Calculated properties

At the r²SCAN with spin-orbit coupling level, HfTeS (P2/m) (temperature: 600, doping: 20) shows an n-type conductivity mass at 600 K and a doping level of 10²⁰ cm⁻³ of 0.68 m₀ and a hole m*_cond at p = 10²⁰ cm⁻³ and 600 K of 0.34 m₀.